HfNbO4 (space group P-4m2), +2.4% uniaxial strain along [001]; PBEsol; strain averaged over the two transverse directions: -0.269 %
LaHfNO2 (space group Pmma), at 9 GPa; PBEsol; electron effective mass m*: 0.49 mₑ
ZrW2TiSi4 (space group Pmm2); SevenNet-0 (machine-learned potential); lowest optical-branch frequency at the BZ center (negative for an imaginary mode): 49.25 cm⁻¹
SnPbCl$_4$, 2D sheet, +2% uniaxial strain along a shortest lattice vector; PBE; E$_{vac}$ − E$_{VBM}$: 6.81 eV